Simulation summary

r2SCAN meta-GGA gives calcium lead hafnium oxide (CaPbHf2O6) (Imm2) a mean atomic volume of 13.3 Å^3/atom.
GGA-PBEsol gives RuCoGa2 (P4/mmm) a theoretical band-gap energy of 0.00 eV.